Simulation summary

Cu₂PdO₄ in #2 | r²SCAN | E_hull 81 meV atom⁻¹ | cohesive energy 3.88 eV atom⁻¹ | calculated density 6.72 g/cm³
Al(H₂PO₂)₃ in #15 | r²SCAN | m* of holes at 9° from the normal to (001) 5.4 m_0 | effective mass of holes in the b direction 8.1 m_0 | hole eff. mass (9° from a) 25 m_0
Nb3Cr8Al in R3m | r²SCAN | mean atoms-in-molecules (AIM) basin volume for Nb 14.8 Å³ | mean atoms-in-molecules (AIM) basin volume for Cr 13.3 Å³ | mean atoms-in-molecules (AIM) basin volume for Al 10.5 Å³
CoNiIr₂ in #119 | r²SCAN | DOS(E_F) (with SOC) 0.81 per eV per atom | atomization energy per atom with SOC 5.48 eV atom⁻¹
Y2PtAu in Fm-3m | r²SCAN | Fermi-level DOS projected onto Y 4d orbitals (per eV per Y atom) 0.64 | Fermi-level DOS projected onto Pt 5d orbitals (per eV per Pt atom) 0.25 | Fermi-level DOS projected onto Au 5d orbitals (per eV per Au atom) 0.098
AcAs2O6Cl in C2/c | r²SCAN | enthalpy of formation -1.95 eV atom⁻¹
C₂₄H₃₀Fe₄O₁₄ in #2 | r2SCAN+rVV10 | C11 59.2 GPa | C12 12.4 GPa | C13 20.1 GPa | C22 55.1 GPa | C23 19.4 GPa | C33 64.9 GPa
Hf₄Co₂In₃Ga₂ in #10 | r²SCAN | absolute value of the spin moment μ_S at the Co site (SOC included) 0.87 μB